First-principles data

DFT-PBEsol gives AuGaTe2 in I-42d, tetragonal (fixed AgGaTe2 cell) a lowest optical phonon at the zone centre (negative if imaginary) of 25.02 cm⁻¹.
DFT-PBEsol gives Sn2GeC9 in P3m1, trigonal a volume of 9.5 Å³ per atom.
DFT-HSE06 predicts that Ba2CoGa in R3m, rhombohedral (remark: doubtful) has a mean Fermi velocity of 2.569 10⁵ m/s.
DFT-r2SCAN gives MgCdZn2Se4 in P-42m a lowest optical phonon at the zone centre (negative if imaginary) of 55.43 cm⁻¹, a mean lattice thermal conductivity at 300 K of 7.688 W/(m K), a lattice thermal conductivity across the c axis at 300 K of 7.696 W/(m K), a lattice thermal conductivity along the c axis at 300 K of 7.672 W/(m K) and a mean lattice thermal conductivity at 300 K with a single isotope of each element of 7.981 W/(m K).
DFT (LDA) gives Sc2Au2CuZnAl2 in P-4m2, tetragonal a density of states within about 0.2 eV of the Fermi level of 0.244 states/eV per atom.
DFT-PBEsol predicts that ordered LiMg0.5Cd0.5Bi in P-4m2, tetragonal has a volume of 26.0 Å³ per atom.
DFT (LDA) gives Nb2PtS4Se2 in P3m1, trigonal a density of states within about 0.2 eV of the Fermi level of 0.499 states/eV per atom.
DFT-HSE06 predicts that Mg2ZnCo2O5 in Imm2, orthorhombic has a formation energy of -1.99 eV per atom.